Calculated properties

Compound  Space group  System  Method  Remark  Result
ordered GeSe0.25S0.75  P-1, #2  germanium-site rhenium (Re_Ge), an ordered alloy, on the 2i site with 2 S + 1 Se neighbours at a mean 2.48 Å  HSE06  -  nearest-neighbour Re–S distance, charge state +1 2.37 Å; displacement of Re from the lattice site in charge state +1 0.83 Å; nearest-neighbour Re–S distance, charge state 0 2.37 Å; displacement of Re from the lattice site in charge state 0 0.90 Å; nearest-neighbour Re–S distance, charge state -1 2.36 Å; displacement of Re from the lattice site in charge state -1 0.89 Å
wurtzite CdS  P63mc  Re on Cd's site  r2SCAN+rVV10  this charge state isn't settled  nearest-neighbour Re–S distance, charge state 0 2.44 Å; displacement of Re from the lattice site in charge state 0 0.04 Å